{"formula": "Ga13Pb2Al10N25", "sg": "P1", "case": "far pair", "xc": "SOGGA11-X", "theoretical widest gap near the Fermi level [eV]": 2.547, "theoretical gap between filled and empty levels [eV]": 2.477}
{"formula": "trigonal CaPtGe", "sg": "P31m", "case": "tin at the germanium position, substituted fraction x = 1/9", "xc": "r2SCAN", "substitution energy [eV]": -0.2}